alpha-aluminium oxide, Co$_{\mathrm{Al}}$ defect, minimum-energy configuration at every charge state by DFT (r2SCAN) (remark: the supercell may bias an open shell's anisotropy; not checked against measurements) => gradient of formation energy against tensile biaxial strain, (001) plane, charge +1, p-type limit (E$_{F}$ at VBM) 68 meV/%, first derivative of the defect formation energy with respect to tensile strain, [100] uniaxial stress, q = +1, Fermi level pinned at the top of the valence band 24 meV/%
o-hafnium dioxide (Pca2$_{1}$), Al$_{\mathrm{Hf}}$-V$_{\mathrm{O}}$ pair, minimum-energy configuration at every charge state by hybrid DFT (HSE06) (remark: the supercell may bias an open shell's anisotropy; not checked against measurements) => strain derivative of the formation energy in charge state 0 under tensile biaxial strain in the (001) plane 78 meV/%, slope of defect formation energy vs. axial tensile strain, uniaxial stress in the [100] direction, q = 0 4 meV/%
β-Ga2O3 (C2/m), Li on Ga's site next to a vacancy of O, in its lowest form at each charge by DD-r²SCAN (remark: the supercell may bias an open shell's anisotropy; not checked against measurements) => gradient of formation energy against tensile biaxial strain, (001) plane, charge +1, p-type limit (E$_{F}$ at VBM) -66 meV/%, first derivative of the defect formation energy with respect to tensile strain, [100] uniaxial stress, q = +1, Fermi level pinned at the top of the valence band 2 meV/%